VRhGa2 in P4/mmm / r²SCAN / reflectance (450 nm): 51 % / reflectance (550 nm): 52 % / reflectance (633 nm): 55 % / reflectance (650 nm): 56 %
Pd₃CuSb₈ in R3̄ / r²SCAN / reflectance (450 nm): 66 % / reflectance (550 nm): 64 % / reflectance (633 nm): 63 % / reflectance (650 nm): 62 %
ScMgPd4In2 in R-3m / r²SCAN / reflectance (450 nm): 43 % / reflectance (550 nm): 48 % / reflectance (633 nm): 51 % / reflectance (650 nm): 52 %
TmPd2Si in Pnma / r²SCAN / reflectance (450 nm): 48 % / reflectance (550 nm): 52 % / reflectance (633 nm): 52 % / reflectance (650 nm): 51 %